According to r²SCAN+SOC, TiPd2 (space group I4/mmm) has a calculated VBM–CBM gap of 0.00 eV.

According to DFT-PBEsol, tetragonal V-Cr-Pd compound V5CrPd2 (space group No. 115) has a net magnetic moment μ of 0.06 μ_B/atom.

At the vdW-DF-C09 level, the Se_Te defect in rhombohedral Ca3NTe (space group No. 166) (1 in 7) (remark: doubtful: it includes the strain energy of another functional's geometry) shows a substitution energy E_sub of -0.23 eV.

According to r²SCAN-L, CuAg3Sb4 (space group Cm) (remark: doubtful: it includes the strain energy of another functional's geometry) has a formation energy of 0.20 eV per atom.

According to DFT-PBEsol, the (1 1 0) face of tetragonal Ta-W-Ru compound Ta3W2Ru (space group No. 123) (9.0 Å film) has a WF of 4.76 eV.

At the DFT-r2SCAN level, tetragonal Mn-Al-Zn compound Mn4Al3Zn (space group No. 139) shows a density of 5.607 g/cm^3, a mean nearest-neighbour distance of 2.656 angstrom, a lattice constant a of 5.442 angstrom, a length of lattice vector c of 7.322 angstrom, a mean Al–neighbor distance (12 nearest neighbors) of 2.677 angstrom and a mean Zn–neighbor distance (12 nearest neighbors) of 2.677 angstrom.

According to r²SCAN+SOC, the (0 0 1) face of monoclinic Ag-Zn compound Ag4Zn (space group No. 12) (9.0 Å film) has a WF of 4.06 eV.

According to DFT-HSE06, a neutral Pd vacancy in PdAl5 (space group I4/mcm) (48-atom cell, Al-rich) (remark: doubtful: it includes the strain energy of another functional's geometry) has a ΔEf of 1.40 eV.

At the DFT-r2SCAN level, monoclinic Cs2H5N (space group No. 8) shows a Debye temperature (elastic) of 134.7 K.

According to DFT-r2SCAN, the neutral B_i defect in T2-B2SiTa5 (32-atom cell) has an electronic DOS in a window of about ±0.4 eV centered on the Fermi energy of 0.276 states/eV per atom.

At the PET-OMat-S (machine-learned potential) level, the (100) surface of PrCu9Cd2 (space group P4/mbm) (8.3 Å film) shows a surface energy of 1.33 J/m2.

In the lab, SnO2 (P42/mnm) shows a band gap of 3.5 eV (n-type electrode). According to HSEsol, the (1 0 1) face of rutile stannic oxide (5.3 Å film) has a calculated minimum direct band gap of 2.370 eV.

At the DFT-PBEsol level, the Sb_Te defect (next to 3 Ga) in a sheet of Ga4In2S3Te3 (1 in 9) (remark: doubtful) shows a substitution energy E_sub of 1.21 eV.

At the r²SCAN+SOC level, a neutral C interstitial in InAuCuBi (space group P3m1) (36-atom cell) shows an electronic DOS in a window of about ±0.4 eV centered on the Fermi energy of 0.344 states/eV per atom.

At the DFT-r2SCAN level, Li3PTe4 (space group Pmn21) shows a mh* (harmonic average over directions) of 0.924 m_e, a Hill shear modulus of 7.80 GPa, an aggregate Young's modulus Y (VRH) of 20.82 GPa, an ω_max(Γ) of the simulation cell of 372.4 cm-1, a Poisson's ratio (Voigt–Reuss–Hill average) of 0.335 and a polycrystalline longitudinal sound velocity of 2.839 km s⁻¹.

At the r²SCAN+SOC level, the (1 1 0) face of tetragonal Nb-Ir compound NbIr8 (space group No. 139) (17.4 Å film) (remark: doubtful: it includes the strain energy of another functional's geometry) shows a surface energy of 2.96 J/m2.